DFT results

In-Ga-O in the amorphous phase (In:Ga at. ratio 3:1), O atom (bonded to 4 In; 3.44 Å from the defect) at an O vacancy (charge 0; the missing O was bonded to 4 In; nearest metals In at 1.7 Å, In at 2.3 Å, In at 2.6 Å, In at 2.7 Å and Ga at 2.9 Å) | LAK on r2SCAN geometries (remark: such values missed their lab check; a learned potential made the glass; it may ionize in a larger cell) | ¹⁷O NMR quadrupolar coupling parameter C_Q -2.77 MHz